Within r2SCAN+rVV10//rev-vdW-DF2, the reaction 3 Ir(acac)3(g) + 10 SiH3Cl(g) → Ir3Si5(s) + 9/2 CH3CHCH2(g) + 5 SiCl2(g) + 9 CH2CO(g) + 9/2 C2H4(g) + 9/2 CO2(g) + 15 H2(g) (acac: acetylacetonate) (remark: this method missed its lab check, putting depositions too far uphill) is found to have an electronic reaction energy of 19.30 eV, a reaction free energy with each gas at 1 bar (200 °C) of -4.38 eV, a reaction free energy with each gas at 1 bar (300 °C) of -8.77 eV and a reaction free energy with each gas at 1 bar (400 °C) of -13.15 eV.